First-principles data

crystal; space group; theory; lowest Γ-point phonon frequency excluding acoustic modes (imaginary reported as negative) [cm-1]
PtAgCu2; #139; MACE-MPA-0 (machine-learned potential); 96.52
Rb2RhCo2S4; #69; PET-OMat-S (machine-learned potential); 61.59
InGeTe3; #148; rVV10; 27.36
InSnSb; #160; GGA-PBEsol; 45.95
MgSn2As2; #166; rVV10; 57.52
Ba2CaS3; #71; PET-MAD-S 1.6 (machine-learned potential); 81.57
TiRu2Pt2Al3; P4mm; PET-OMat-S (machine-learned potential); 67.61
Mg2Y3In; P4/mmm; GGA-PBEsol; 80.53